Within r²SCAN, CeBN$_{2}$ in No. 2 is found to have a formation energy of -1.54 eV atom⁻¹.
Within r2SCAN+rVV10, Ca$_{2}$MgTe$_{3}$ in No. 36 is found to have a formation energy of -1.59 eV atom⁻¹.
Within r²SCAN, Nd3GdAl4O12 in Pm is found to have a formation energy of -3.59 eV atom⁻¹.
La$_{16}$MnIr$_{15}$O$_{48}$ in No. 2 was studied in r²SCAN, where its formation energy equals -2.28 eV atom⁻¹.
NiGaSi in No. 62 was studied in r²SCAN, where its formation energy equals -0.30 eV atom⁻¹.
LaBiO$_{3}$ in No. 12 was studied in r2SCAN+U, where its formation energy equals -2.59 eV atom⁻¹.
Within r²SCAN, CoAlSi in No. 216 is found to have a formation energy of -0.33 eV atom⁻¹.
Within r²SCAN, Cu$_{3}$Sc$_{2}$AlO$_{6}$ in No. 167 is found to have a formation energy of -2.46 eV atom⁻¹.